DFT results

loss of one H atom from adsorbed MoHCl₃ to the Mo(110) surface, leaving MoCl₃* and H* by rev-vdW-DF2 (remark: further bonds break past the saddle) → dTS(Mo-H), breaking bond 2.50 Å, modulus of the imaginary harmonic frequency of the transition structure on a rigid slab 543 cm⁻¹, net Bader charge of the adsorbate at the transition state -1.58 e, ZPE difference between transition state and initial state -0.05 eV